| crystal | system | functional | result |
|---|---|---|---|
| (Ga, P) co-doped monoclinic HfO2 (P21/c) with 9.38% Ga and 9.38% P on the cation sites | unstressed, disorder represented by a single Hf26Ga3P3O64 quasirandom cell | r2SCAN+rVV10 | mean Bader charge on Ga atoms 2.01 e; mean Bader charge on Hf atoms 2.72 e; mean Bader charge on P atoms 3.87 e; mean Bader charge on O atoms -1.38 e |
| CH2NH2(ads) → CHNH2(ads) + H(ads) on the Mo(321) surface | - | rev-vdW-DF2 | length of the breaking C-H bond in the transition state 1.48 Å; TS imaginary mode frequency with a frozen slab (absolute value) 945 cm-1; transition-state net Bader charge of the adsorbate -0.73 e; zero-point energy correction to the forward activation energy -0.18 eV |